| compound | symmetry | theory | volumetric mass density [g cm⁻³] | energy relative to competing phases [meV/atom] | atomisation energy per atom [eV per atom] |
|---|---|---|---|---|---|
| AsGe2KTe | P4_2, no. 77 | r2SCAN | 4.38 | 120 | 3.11 |